- full-Heusler Ni2NbSn: GGA-PBE ρ_calc 9.17 g/cm³, decomposition energy ΔEd (compound minus competing phases) 60 meV atom⁻¹, cohesive energy Ec 5.12 eV per atom, density of states at the Fermi energy 0.60 per eV per atom; vs experiment: density = 9.34 g/cm³ (AlCu2Mn type, powder, X-ray density)
- Y2Rh3Si5 in Ibam: r²SCAN ρ_calc 6.38 g/cm³, decomposition energy ΔEd (compound minus competing phases) -27 meV atom⁻¹, cohesive energy Ec 5.82 eV per atom, density of states at the Fermi energy 0.38 per eV per atom
- tetragonal CsFeCrO4 in I-4: GGA-PBE ρ_calc 3.57 g/cm³, decomposition energy ΔEd (compound minus competing phases) 34 meV atom⁻¹, cohesive energy Ec 4.92 eV per atom, density of states at the Fermi energy 0.38 per eV per atom
- Y3Sc2Ga3 in P63/mcm: GGA-PBE ρ_calc 4.90 g/cm³, decomposition energy ΔEd (compound minus competing phases) 15 meV atom⁻¹, cohesive energy Ec 4.11 eV per atom, density of states at the Fermi energy 1.22 per eV per atom